DFT results

Task: estimate the r2SCAN+rVV10 result for tetragonal BeGaSiP3 [I-42d].
Answer: formation energy per atom -0.46 eV per atom

Task: estimate the r2SCAN+rVV10 result for monoclinic Sr3Nb2CS4 [P2/c].
Answer: D_calc 4.36 g/cc, E_hull (compound itself excluded from the hull) 77 meV/atom, cohesive energy of the solid 5.75 eV per atom and electronic DOS g(EF) 0.16 per eV per atom

Q: What does r²SCAN give for orthorhombic LiBe3BO5 [Pmn21]?
A: The rigidity modulus is 145 GPa and the E is 352 GPa.

Q: What does r²SCAN give for V2Ni [Cmmm]?
A: The atomic volume is 12.2 Å3/atom.

Task: estimate the r2SCAN+rVV10 result for monoclinic Nb2OTe2 [P2/m].
Answer: atomic volume 22.7 Å3/atom

Task: estimate the r2SCAN+U result for triclinic CuNi2CrO6 [P1] (remark: the magnetic order is undecided).
Answer: magnetic moment 0.23 μB/atom

Task: estimate the r2SCAN+rVV10 result for orthorhombic Ag2InSbO6 [Pnnn].
Answer: D_calc 7.57 g/cc, E_hull (compound itself excluded from the hull) 34 meV/atom and cohesive energy of the solid 4.00 eV per atom

Q: What does r2SCAN+rVV10 give for hexagonal CaAuSb [P63/mmc]?
A: The D_calc is 7.91 g/cc, the E_hull (compound itself excluded from the hull) is 10 meV/atom, the cohesive energy of the solid is 3.84 eV per atom and the electronic DOS g(EF) is 0.04 per eV per atom.

Q: What does r²SCAN give for tetragonal CuGa3O5 [P4/nmm]?
A: The D_calc is 5.83 g/cc, the E_hull (compound itself excluded from the hull) is 290 meV/atom, the cohesive energy of the solid is 4.50 eV per atom and the electronic DOS g(EF) is 0.10 per eV per atom.

Task: estimate the r²SCAN result for monoclinic Rb2CuVO4 [C2/m].
Answer: D_calc 3.77 g/cc, E_hull (compound itself excluded from the hull) 28 meV/atom and cohesive energy of the solid 4.75 eV per atom

Q: What does r²SCAN give for hexagonal AlNb3O6 [P63/mcm]?
A: The atomic volume is 10.9 Å3/atom.

Q: What does r²SCAN give for cubic manganese diantimonide (MnSb2) [Pa-3]?
A: The calculated band gap Eg is 0.00 eV.